Phosphorus substituting for selenium (site 1 of 6) in Cd₄GeSe₆ (space group Cc, no. 9) (1 in 24) was studied in PBEsol, where its net spin magnetisation per cell equals 1 Bohr magnetons and its maximum site-projected spin moment equals 0.282 Bohr magnetons.
Within r2SCAN, TeSO₄ (space group Ima2, no. 46) is found to have a volume of 15 A^3/atom.